Simulation summary

| compound | space group | theory | result |
|---|---|---|---|
| HfWMn | Imma, No. 74 | DFT-r2SCAN | electrons per atom (filled shells, Hf 5d) 3.1; band centre from the Fermi level (filled shells, Hf 5d) -2.04 eV; electrons per atom (filled shells, W 5d) 5.1; band centre from the Fermi level (filled shells, W 5d) -2.52 eV; electrons per atom (filled shells, Mn 3d) 5.8; band centre from the Fermi level (filled shells, Mn 3d) -2.14 eV |
| Li₂MgPt₂Si₂ | R3̄m, No. 166 | DFT-r2SCAN | electrons per atom (filled shells, Pt 5d) 9.2; band centre from the Fermi level (filled shells, Pt 5d) -3.98 eV; electrons per atom (filled shells, Si 3p) 3.3; band centre from the Fermi level (filled shells, Si 3p) -3.58 eV |
| YSc₂AgC | P4/mmm, No. 123 | DFT-r2SCAN | electrons per atom (filled shells, Y 4d) 2.1; band centre from the Fermi level (filled shells, Y 4d) -1.99 eV; electrons per atom (filled shells, Sc 3d) 1.7; band centre from the Fermi level (filled shells, Sc 3d) -1.79 eV; electrons per atom (filled shells, Ag 4d) 9.7; band centre from the Fermi level (filled shells, Ag 4d) -4.82 eV |
| YCo₂Al₅ | Immm, No. 71 | DFT-r2SCAN | electrons per atom (filled shells, Y 4d) 2.0; band centre from the Fermi level (filled shells, Y 4d) -2.21 eV; electrons per atom (filled shells, Co 3d) 8.1; band centre from the Fermi level (filled shells, Co 3d) -1.59 eV; electrons per atom (filled shells, Al 3p) 2.2; band centre from the Fermi level (filled shells, Al 3p) -3.52 eV |
| Ta₂Pd₄Pt | C2/m, No. 12 | DFT-r2SCAN | electrons per atom (filled shells, Ta 5d) 3.8; band centre from the Fermi level (filled shells, Ta 5d) -3.28 eV; electrons per atom (filled shells, Pd 4d) 9.2; band centre from the Fermi level (filled shells, Pd 4d) -3.71 eV; electrons per atom (filled shells, Pt 5d) 8.9; band centre from the Fermi level (filled shells, Pt 5d) -4.08 eV |
| Na₂HAt | P4/nmm, No. 129 | DFT-r2SCAN | electrons per atom (filled shells, H 1s) 1.6; band centre from the valence band top (filled shells, H 1s) -0.75 eV; electrons per atom (filled shells, At 6p) 5.7; band centre from the valence band top (filled shells, At 6p) -1.32 eV |
| Sr₂Pt₄GaSb₃ | P4̄m2, No. 115 | DFT-r2SCAN | electrons per atom (filled shells, Sb 5s) 1.6; band centre from the Fermi level (filled shells, Sb 5s) -10.23 eV; electrons per atom (filled shells, Sb 5p) 3.6; band centre from the Fermi level (filled shells, Sb 5p) -3.99 eV |
| Cs₃In₂PuBr₉ | C2/m, No. 12 | r2SCAN+U | electrons per atom (filled shells, Pu 5f) 5.3; band centre from the Fermi level (filled shells, Pu 5f) -1.72 eV; electrons per atom (filled shells, Br 4p) 5.4; band centre from the Fermi level (filled shells, Br 4p) -3.30 eV |
| KLaSiTe₄ | P2₁, No. 4 | r2SCAN+rVV10 | electrons per atom (filled shells, K 3p) 6.0; band centre from the valence band top (filled shells, K 3p) -13.94 eV; electrons per atom (filled shells, La 5d) 1.8; electrons per atom (filled shells, La 4f) 0.2; band centre from the valence band top (filled shells, La 4f) -1.03 eV; electrons per atom (filled shells, Si 3p) 2.5 |
| CaMgPdAg | F-43m | DFT-r2SCAN | electrons per atom (filled shells, Pd 4d) 9.7; band centre from the Fermi level (filled shells, Pd 4d) -2.77 eV; electrons per atom (filled shells, Ag 4d) 9.9; band centre from the Fermi level (filled shells, Ag 4d) -5.26 eV |
| double perovskite Ba₂LuTaO₆ | - | DFT-r2SCAN | electrons per atom (filled shells, Ta 5d) 2.4; band centre from the valence band top (filled shells, Ta 5d) -3.32 eV; electrons per atom (filled shells, O 2p) 5.1; band centre from the valence band top (filled shells, O 2p) -1.85 eV |
| Ta₄MoMn | P4/mmm, No. 123 | DFT-r2SCAN | electrons per atom (filled shells, Ta 5d) 4.0; band centre from the Fermi level (filled shells, Ta 5d) -2.13 eV; electrons per atom (filled shells, Mo 4d) 5.4; band centre from the Fermi level (filled shells, Mo 4d) -2.02 eV; electrons per atom (filled shells, Mn 3d) 5.9; band centre from the Fermi level (filled shells, Mn 3d) -1.65 eV |
| C10H18Al2N2O12 | C2 | r2SCAN+rVV10 | electrons per atom (filled shells, N 2p) 3.5; band centre from the valence band top (filled shells, N 2p) -4.15 eV; electrons per atom (filled shells, H 1s) 0.6; band centre from the valence band top (filled shells, H 1s) -5.23 eV; electrons per atom (filled shells, Al 3p) 0.8; band centre from the valence band top (filled shells, Al 3p) -4.82 eV |
| Sc₄BiAsTe₂ | P2/m, No. 10 | DFT-r2SCAN | electrons per atom (filled shells, Sc 3d) 1.9; band centre from the Fermi level (filled shells, Sc 3d) -2.73 eV; electrons per atom (filled shells, Bi 6s) 1.6; band centre from the Fermi level (filled shells, Bi 6s) -11.54 eV; electrons per atom (filled shells, Bi 6p) 4.0; band centre from the Fermi level (filled shells, Bi 6p) -2.97 eV |
| Zr2Ni2Zn3 | C2/m | DFT-r2SCAN | electrons per atom (filled shells, Zr 4d) 3.5; band centre from the Fermi level (filled shells, Zr 4d) -2.17 eV; electrons per atom (filled shells, Ni 3d) 8.9; band centre from the Fermi level (filled shells, Ni 3d) -2.23 eV; electrons per atom (filled shells, Zn 3d) 9.9; band centre from the Fermi level (filled shells, Zn 3d) -7.43 eV |
| C₈H₂₀CdI₄N₂ | P2/c, No. 13 | r2SCAN+rVV10 | electrons per atom (filled shells, N 2p) 2.4; band centre from the valence band top (filled shells, N 2p) -6.85 eV; electrons per atom (filled shells, H 1s) 0.6; band centre from the valence band top (filled shells, H 1s) -5.99 eV; electrons per atom (filled shells, Cd 4d) 10; band centre from the valence band top (filled shells, Cd 4d) -7.49 eV |